Calculated properties

formula & space group & system & functional & remark & result \\
\hline
W₂ZnO₄ & Fd-3m & ε_biax = -1.5% in the (111) plane & rev-vdW-DF2 & - & DOS within ~0.4 eV of EF 0.408 states/eV per atom \\
Ni3ZnC & Pm-3m & -0.8% biaxial strain in the (001) plane & HSE & - & cell volume per atom 10 Å³ per atom \\
CoAl₄ & I4/mmm & - & GGA-PBEsol & - & ab-plane electron-phonon resistivity at room temperature 7.580 micro-ohm cm; phonon-limited electrical resistivity ρc at room temperature 10.86 micro-ohm cm; dimensionless electron–phonon coupling λel-ph 0.329; electron mean free path at room temperature 12.60 nm \\
LaMnFePb₂ & I-4m2 & - & HSE & not the ground state & cell volume per atom 25 Å³ per atom \\
Li₃Te₂ & P4mm & - & AM05 & - & DOS within ~0.2 eV of EF 0.392 states/eV per atom \\
Ti₃Ir₂CoAl₃ & P-62m & - & HSE & - & DOS within ~0.2 eV of EF 0.348 states/eV per atom; spin polarisation near the Fermi level 14.19 %; highest spin magnetic moment among all atomic sites 1.081 μB \\
CaTaVO6 & Cm & - & evGW0@PBEsol & - & calculated band-gap energy 5.2 eV \\
NaScSe₂ & P-3m1 & - & GGA-PBEsol & without LO-TO splitting & top zone-centre optical mode 300 1/cm \\
Sb₂O₂S & C2/c & - & GGA-PBEsol & doubtful & one-third of the trace of the high-frequency dielectric tensor 8.832; directionally averaged long-wavelength refractive index 2.972 \\
IrB₃ & P-6m2 & - & GGA-PBEsol & - & basal-plane ρλ 11.13 10⁻¹⁶ Ω m²; bulk resistivity × MFP, c direction 3.783 10⁻¹⁶ Ω m² \\
Pt₄Pd₃In & I4/mmm & - & DFT-LDA & doubtful: it includes the strain energy of another functional's geometry & formation energy per atom -0.2 eV/atom \\
KRbTl2O2 & Cm & -2.4% biaxial strain in the (010) plane, other dimensions held & GGA-PBEsol & - & minimum optical phonon frequency ω_min at the Γ point (imaginary modes negative) 52.41 1/cm; one-third of the trace of the high-frequency dielectric tensor 5.255; directionally averaged long-wavelength refractive index 2.292 \\